Calculated properties

Q: What does spline MEAM (force field) give for Ta(110) surface (Im-3m) (13.9 Å thick film)?
A: The surface energy per unit area is 2.75 J/m^2.
Experiment gives Ta (Im-3m) a mean surface energy of 2.5 J/m² (solid-vapor, at the melting point).

Q: What does DFT-PBEsol give for ordered In0.5Ga0.5N(010) surface (Pmc21) (17.7 Å thick film) (remark: doubtful: it includes the strain energy of another functional's geometry)?
A: The surface energy per unit area is 1.51 J/m^2.

Task: estimate the DFT (r2SCAN) result for zinc-blende HgSe(110) surface (F-43m) (6.5 Å thick film).
Answer: surface energy per unit area 0.22 J/m^2

Task: estimate the BLYP result for In2Ga2AlSb5(11-20) surface (R3m) (9.0 Å thick film) (remark: doubtful: it includes the strain energy of another functional's geometry).
Answer: surface energy per unit area 0.26 J/m^2